Calculated properties

Silver replacing silicon in β-silicon nitride was studied in DD-RSH-CAM, where its off-centre displacement of the Ag atom at charge +1 equals 0.09 Å.